With DFT-PBEsol, we obtain for rhombohedral CaNiCl₆ [R3̄] a V/N of 22 Å^3/atom.
With MACE-MPA-0 (machine-learned potential), we obtain for monoclinic Cs₄Pd₂Te₃Se [C2/m] (Cm ordering, 0% unlike pairs) a speed of sound (shear waves, polycrystal) of 1.035 km/s and a Debye temperature (elastic) of 103.1 K.